r2SCAN meta-GGA run on Y2Rh5InAl2 (space group P4/mbm) finished: reflectance (450 nm) = 44 %, reflectance (550 nm) = 56 %, reflectance (633 nm) = 60 %, reflectance (650 nm) = 61 %